Calculated properties

We ran HSE06 on RaSr2Se3 in P-3m1 (under biaxial strain of -1% in the (11-20) plane) and found that its calculated band gap is 2.9 eV. We ran r2SCAN+D3(BJ) on TaRh2Cu in Fm-3m and found that its volume is 14 Å³ per atom. When BaCo2B2 in I4/mmm is calculated with MACE-MPA-0 (machine-learned potential), the bulk modulus is 77 GPa. When Ca5VO6 in C2/m (+2% uniaxial strain along [010]) is calculated with PBEsol (remark: not the ground state), the volume is 13 Å³ per atom. We ran optPBE-vdW on Ru4RhPt in P-6m2 and found that its density of states within about 0.2 eV of the Fermi level is 1.161 states/eV per atom. When WNbGeSi3 in P4/mmm is calculated with r2SCAN, the density of states within about 0.4 eV of the Fermi level is 0.234 states/eV per atom. When Pd2PtSn in P4/mmm (-4.5% biaxial (001) strain at constant perpendicular cell length) is calculated with r2SCAN, the mean Fermi velocity is 2.736 10⁵ m/s, the energy relative to the unstrained cell is 99.55 meV/atom and the mean in-plane stress, positive in tension is -24.96 GPa. We ran PBEsol on Mg3CdTeS3 in R3m (uniaxial strain ∥ [11-20]: +1%, transverse dimensions constant) and found that its lowest optical phonon at the zone centre (negative if imaginary) is 60.66 cm⁻¹, its mean electronic relative permittivity is 5.117 and its long-wavelength refractive index (mean over directions) is 2.262. When Fe2Ni2In in R-3m is calculated with PBEsol (remark: without LO-TO splitting), the highest zone-center phonon frequency is 245 cm⁻¹. When AlGa3O4F4 in P-6m2 is calculated with SevenNet-0 (machine-learned potential), the elastic constant C44 is 53.97 GPa, the Poisson's ratio (Hill average) is 0.313, the longitudinal speed of sound in a polycrystal is 7.209 km/s, the transverse speed of sound in a polycrystal is 3.762 km/s and the elastic Debye temperature is 550.9 K. We ran PBEsol on CsLiTeO4 in F-43m and found that its mean electron effective mass is 0.73 electron masses. When Zr2Al in I4/mmm is calculated with r2SCAN, the calculated band gap is 0.0 eV. In experiments on Zr2Al (phase not stated), the band gap is 0 eV (metallic, no gap).